First-principles data

Formula; Space group; Theory; Minimum optical phonon frequency ω_min at the Γ point (imaginary modes negative) [1/cm]
SnGe7Si4; P3m1; GFN1-xTB (tight binding); 26.90